HSE06 on r2SCAN+rVV10 geometries gives a free-standing (101) slab of polar orthorhombic (Pca21) HfO2 with 7 cation layers (bulk P ∥ c, clean slab) (remark: not checked against measurements; includes the effect of the field from its faces' net charge; it may have no barrier to the lower form; only metastable) a surface excess energy per unit area relative to the parent crystal, averaged over both sides of 1.895 J/m^2 and an energy with respect to the bulk monoclinic (P21/c) phase of 687.5 meV per cation.
ωB97M-V//ωB97X-D3(BJ) predicts that gaseous Ir(SiH3)(CO) (name: carbonyl(silyl)iridium) (remark: not checked against measurements; includes a large, rough spin-orbit shift) has an EA_adiab of 2.19 eV.
LC-ωPBE-D3(BJ)/SMD//B3LYP-D4 with no outer waters gives the aqueous equilibrium [SnF4(H2O)2] + F⁻ ⇌ [SnF5(H2O)]⁻ + H2O (remark: the same calculation in ωB97M-V/SMD missed its lab check; the method's mean absolute error on like measurements is 8.8 log units) a base-10 logarithm of the binding constant K at 25 °C of 20.2.
ωB97M-V without VV10//ωB97X-D3(BJ) gives gaseous ZnEt2(SMe2) (name: (dimethyl sulfide)diethylzinc) (remark: not checked against measurements) an electronic contribution to the mean static polarizability of 18.7 Å3.